Simulation summary

SCAN+rVV10 predicts that SrMg4Ag2 (P42/mnm) (remark: doubtful: it includes the strain energy of another functional's geometry) has an energy of formation of -0.27 eV per atom.